crystal & space group & method & result \\
\hline
tetragonal SrZnSbH & P4/nmm, No. 129 & r2SCAN meta-GGA & interband part of Im ε(ω) at a photon energy of 3 eV 23; interband part of Im ε(ω) at a photon energy of 5 eV 8.8 \\
tetragonal SrCaF$_{5}$ & P4/mmm, No. 123 & r2SCAN meta-GGA & formation energy from the elements -3.56 eV atom⁻¹ \\